Q: What does rMS-RPBEl give for Au1 Pb1 (space group #11)?
A: The electronic density of states near the Fermi level (within about 0.2 eV) is 0.412 states/eV per atom and the average electron speed at the Fermi level is 9.703 10⁵ m/s.

Q: What does LDA give for In1 Mg1 Ni1 Rh1 (space group #216)?
A: The electronic density of states near the Fermi level (within about 0.2 eV) is 0.534 states/eV per atom and the average electron speed at the Fermi level is 4.629 10⁵ m/s.

Task: estimate the r²SCAN result for Nb5 Ni1 Pt1 Ti1 (space group #25) (-0.75% biaxial strain parallel to (100)).
Answer: electronic density of states near the Fermi level (within about 0.2 eV) 0.755 states/eV per atom, strain-induced change in total energy 2.449 meV per atom and average in-plane normal stress (+ tensile, − compressive) -3.204 GPa

Q: What does HSE06 give for Nb1 Ta5 (space group #164) (remark: doubtful)?
A: The electronic density of states near the Fermi level (within about 0.2 eV) is 1.060 states/eV per atom.

Q: What does PBEsol give for Ca1 Cl6 Cr1 (space group #148)?
A: The electronic density of states near the Fermi level (within about 0.2 eV) is 0.606 states/eV per atom, the electron spin polarization in an energy window around EF is 99.98 %, the isotropic shear modulus μ (Hill approximation) is 12.55 GPa, the aggregate Young's modulus Y (VRH) is 32.28 GPa, the stiffness matrix element C11 is 40.88 GPa and the stiffness matrix element C12 is 12.88 GPa.

Task: estimate the r²SCAN+rVV10 result for O1 Ti6 (space group #162) (-1% uniaxial strain parallel to [0001]).
Answer: electronic density of states near the Fermi level (within about 0.2 eV) 0.665 states/eV per atom

Task: estimate the HSE06 result for Au1 In1 Ni2 (space group #123).
Answer: electronic density of states near the Fermi level (within about 0.2 eV) 0.174 states/eV per atom and average electron speed at the Fermi level 6.996 10⁵ m/s

Task: estimate the HSE06 result for Mo2CrPtN (space group P4/mmm) (remark: doubtful).
Answer: electronic density of states near the Fermi level (within about 0.2 eV) 0.381 states/eV per atom, electron spin polarization in an energy window around EF -21.25 % and maximum atom-resolved spin moment 2.762 μ_B

Task: estimate the OFR2 result for Cr5 Ta3 (space group #65).
Answer: electronic density of states near the Fermi level (within about 0.2 eV) 0.706 states/eV per atom

Q: What does PBEsol give for As1 C2 Pb1 V4 (space group #187) (fixed V4GaC2As cell)?
A: The electronic density of states near the Fermi level (within about 0.2 eV) is 0.573 states/eV per atom, the isotropic shear modulus μ (Hill approximation) is 129.5 GPa, the aggregate Young's modulus Y (VRH) is 335.0 GPa, the stiffness matrix element C11 is 428.2 GPa, the stiffness matrix element C12 is 178.2 GPa and the stiffness matrix element C13 is 202.1 GPa.

Task: estimate the PBEsol result for Hf2 In1 P1 (space group #194) (+0.75% biaxial strain parallel to (0001)).
Answer: electronic density of states near the Fermi level (within about 0.2 eV) 0.297 states/eV per atom, strain-induced change in total energy 1.032 meV per atom and average in-plane normal stress (+ tensile, − compressive) 1.170 GPa

Q: What does PBEsol give for PdPt2Sb2 (space group R-3m) (+2% uniaxial strain along [11-20])?
A: The electronic density of states near the Fermi level (within about 0.2 eV) is 0.367 states/eV per atom, the strain-induced change in total energy is 1.437 meV per atom and the uniaxial stress (tension positive) is 1.159 GPa.

Task: estimate the PBEsol result for ordered Ta0.5Nb0.5C (space group #164) (P = 16 GPa) (remark: doubtful).
Answer: electronic density of states near the Fermi level (within about 0.2 eV) 0.455 states/eV per atom

Task: estimate the LDA result for Mo2 Ti2 V1 (space group #166).
Answer: electronic density of states near the Fermi level (within about 0.2 eV) 1.294 states/eV per atom

Task: estimate the HSE06 result for Hf3 Pb1 (space group #63) (fixed Hf3Sn cell).
Answer: electronic density of states near the Fermi level (within about 0.2 eV) 0.568 states/eV per atom

Task: estimate the r²SCAN result for simple cubic Bi (space group Pm-3m).
Answer: electronic density of states near the Fermi level (within about 0.2 eV) 0.521 states/eV per atom and average electron speed at the Fermi level 17.81 10⁵ m/s

Task: estimate the PBEsol+SOC result for Co1 P2 U1 (space group #139).
Answer: electronic density of states near the Fermi level (within about 0.2 eV) 1.406 states/eV per atom, maximum atom-resolved spin moment 0.611 μ_B and maximum absolute m_orb over all atomic sites 0.688 μ_B

Task: estimate the GFN1-xTB (tight binding) result for C1 Ge1 Si1 (space group #46) (P = 3 GPa) (remark: doubtful: it relaxed to a cell whose proportions differ from the given one's by over 8%).
Answer: electronic density of states near the Fermi level (within about 0.2 eV) 0.264 states/eV per atom

Q: What does PBEsol give for Co1 Nb1 Sc1 Zn1 (space group #99)?
A: The electronic density of states near the Fermi level (within about 0.2 eV) is 0.796 states/eV per atom and the average electron speed at the Fermi level is 2.539 10⁵ m/s.

Task: estimate the r²SCAN-L result for AgZrNO (space group P4/mmm) (at 5 GPa).
Answer: electronic density of states near the Fermi level (within about 0.2 eV) 0.236 states/eV per atom and average electron speed at the Fermi level 5.965 10⁵ m/s

Q: What does r²SCAN give for Fe1 P2 Ru1 Sr1 (space group #119)?
A: The electronic density of states near the Fermi level (within about 0.2 eV) is 0.426 states/eV per atom.

Q: What does HSE06 give for Cu3 Ni2 Ru1 (space group #6) (+1% biaxial strain parallel to (010))?
A: The electronic density of states near the Fermi level (within about 0.2 eV) is 0.489 states/eV per atom.

Q: What does MS-B86bl give for Hg1 Pb1 Se2 (space group #123)?
A: The electronic density of states near the Fermi level (within about 0.2 eV) is 0.293 states/eV per atom and the average electron speed at the Fermi level is 6.001 10⁵ m/s.

Q: What does WC give for WSiC2 (space group R3m) (+1.6% uniaxial strain along [1-100])?
A: The electronic density of states near the Fermi level (within about 0.2 eV) is 0.401 states/eV per atom and the average electron speed at the Fermi level is 3.420 10⁵ m/s.